[harmonic transition-state theory on optB88-vdW//rev-vdW-DF2] cleavage of one H atom from adsorbed CH₂CH to form C₂H₂* and H* on the Sc/Si termination of ScSi(010) (axes chosen so that c < a < b) (remark: the same calculation in rev-vdW-DF2 missed its lab check on barriers; the program warned about an electronic state): log10 of the backward rate constant in s⁻¹ (300 °C, per site at unit coverages) = 3.8
[r²SCAN+rVV10] F-terminated Si(100)-(2×1) (one F per dimer atom), etch step (*Si)2(*SiF)SiF + HCl(g) → (*Si)2SiClF + *SiHF (HCl breaking the Si-Si dimer bond), computational cell spanning 1.18 nm² in the surface plane (remark: this method missed its lab check on barriers): activation barrier (from the adsorbed state) = 1.33 eV, transition-state energy (relative to the separated reactants) = 1.10 eV, reverse barrier = 2.34 eV, overall barrier (largest rise from any state to a later one) = 1.33 eV